DFT results

- antiferrodistortive strontium titanate, Cu at the Ti position, charge -1, spin 1, about C1 symmetry, nucleus: Sr with 12 O at 2.67 to 2.87 Å, 3.34 Å from the atom with the most spin, mean of 6 alike: PBEsol on HSE06 geometries (remark: some of the distortion may be the host's own) electric quadrupole coupling constant of strontium-87 -4.42 MHz, Voronoi spin population of the atom -0.002 electrons